{"formula": "L12 PtCu3", "xc": "PBEsol", "cell volume per atom [Å^3/atom]": 12.3}
{"formula": "LaAl", "sg": "Cmcm", "xc": "vdW-DF3-opt2", "cell volume per atom [Å^3/atom]": 25.9}